First-principles data

With rev-vdW-DF2, we obtain for the reaction Hf(N(CH3)2)2(NH2)(Cp)* → Hf(N(CH3)2)(NH2)(Cp)* + N(CH3)2* on Hf/N-terminated HfN(100) a Hf-N distance in the transition state (breaking bond) of 3.58 Å, a magnitude of the transition state's imaginary frequency (rigid slab) of 113 cm-1, a net Bader charge on the adsorbate in the transition state of -0.96 e and a zero-point correction to the forward barrier of -0.08 eV.
Calculations on the reaction Hf(CH3NCH2)(N(CH3)2)3* → Hf(N(CH3)2)3* + CH3NCH2* on Si-terminated HfSi(210) (axes b < c < a) with rev-vdW-DF2 yield a Hf-N distance in the transition state (breaking bond) of 3.58 Å, a magnitude of the transition state's imaginary frequency (rigid slab) of 42 cm-1, a net Bader charge on the adsorbate in the transition state of -0.86 e and a zero-point correction to the forward barrier of -0.04 eV.